Simulation summary

Calculations on RaCo2F6 in P-31m with r²SCAN yield a maximum local spin moment of 2.738 μB.

Calculations on CaAuBi in F-43m with HSE yield a mean density of states in a window of roughly ±0.4 eV centred on EF of 0.087 states/eV per atom.

With rev-vdW-DF2, we obtain for In₂Te₅ (diindium pentatelluride) in Cmc2₁ (remark: doubtful) a direction-averaged hole mass mh (harmonic mean) of 0.355 m₀.

Calculations on the point defect P_Se in AgAl₃As₂Se₂ in P-4m2 (1 out of 8) with GGA-PBEsol (remark: doubtful) yield a total spin magnetic moment of the cell of 0.205 μB and a maximum local spin moment of 0.042 μB.

Calculations on Zr substituting for La (9-fold site) in La8As5P in I-4 (1 in 16) with r²SCAN (remark: doubtful) yield a substitution energy E_sub of 1.33 eV.

With r2SCAN+SOC, we obtain for Ru₃IrCu₂Al₆ in P4/mmm a mean density of states in a window of roughly ±0.4 eV centred on EF of 0.454 states/eV per atom.

Calculations on the point defect Ru_Ir (site 3 of 4) in V₂IrCoGe₂ in Pm (1 out of 8) with HSE (remark: doubtful: it includes the strain energy of another functional's geometry) yield a substitution energy E_sub of 1.46 eV.

With HISS, we obtain for Pt₅Ge₂ in C2/c a mean density of states in a window of roughly ±0.4 eV centred on EF of 0.353 states/eV per atom.

Calculations on the (11-20) surface of HfZr2N in R-3m (9.6 Å film) with HSE yield a work function of 3.05 eV.

Calculations on Zr substituting for Sc in Sc3Ir2CoSn3 in P-62m (1 in 9) with HSE yield a mean density of states in a window of roughly ±0.4 eV centred on EF of 0.230 states/eV per atom, a near-EF spin polarization of -13.82 %, a total spin magnetic moment of the cell of 1.734 μB and a maximum local spin moment of 1.058 μB.

Calculations on the (101) surface of TiZn in P4/mmm (13.5 Å film) with r2SCAN+rVV10 yield a work function of 4.47 eV.

With vdW-DF, we obtain for the (010) facet of TiIr₂ in Cmmm (t_film = 11.8 Å) a work function of 4.43 eV.

With HSE, we obtain for the (100) surface of RuIn3 in Pnma (7.3 Å film) (remark: doubtful: it includes the strain energy of another functional's geometry) a surface energy per unit area of 1.30 J m⁻².

With r²SCAN, we obtain for In₄PAsSb₂ in P-4m2 a calculated occupied-unoccupied gap of 0.000 eV.

Calculations on the point defect Nb_Ta (site 2 of 3) in TiTa₃Mo₄ in P4/mmm (1 out of 12) with GGA-PBEsol yield a mean density of states in a window of roughly ±0.4 eV centred on EF of 0.973 states/eV per atom.

With GGA-PBEsol, we obtain for the (10-11) facet of Eu₂O₂S in P-3m1 (t_film = 8.9 Å) a mean nearest-neighbor separation of 2.316 Å, a slab thickness between the outermost nuclei of 7.731 Å and a min. internuclear distance of 2.123 Å.

Calculations on the (100) facet of Ga₅As₄Sb in I-4m2 (t_film = 4.1 Å) with r²SCAN yield an electron affinity (EA) of 3.75 eV.

With r²SCAN, we obtain for Au₆Cu₇ in R-3m a unit-cell edge length a of 4.956 Å, a c of 26.24 Å, a D_calc of 14.52 g/cm³, a mean nearest-neighbor separation of 2.582 Å and a min. internuclear distance of 2.475 Å.

Calculations on the point defect In_Sn in ZrSnS₄ in Pmn2₁ (1 out of 4) with SevenNet-0 (machine-learned potential) (remark: doubtful: it includes the strain energy of another functional's geometry) yield a substitution energy E_sub of 0.23 eV.

Calculations on the (111) surface of K2IrBr6 in Fm-3m (11.7 Å film) with r2SCAN+SOC yield a work function of 5.92 eV.

Calculations on the (11-20) facet of ScAgGe in P-6m2 (t_film = 10.8 Å) with HISS yield a mean density of states in a window of roughly ±0.2 eV centred on EF of 0.313 states/eV per atom.

With MS-B86bl, we obtain for the (0001) facet of Ca₄Pt₃ in R-3m (t_film = 7.9 Å) a calculated band gap Eg of 0.00 eV.

With GGA-PBEsol, we obtain for HfIrCoIn in F-43m a C12 of 164.1 GPa, a C44 of 102.0 GPa, a maximum local spin moment of 0.970 μB, a ν_VRH of 0.333, an aggregate compressional wave velocity VP of 4.515 km s⁻¹ and a transverse wave speed cT in a polycrystalline solid of 2.260 km s⁻¹.

With HSE, we obtain for the point defect Zn_Bi in Ba₂BiSbO₆ in C2/m (1 out of 4) a calculated widest gap in the density of states around EF of 2.622 eV and a calculated occupied-unoccupied gap of 0.000 eV.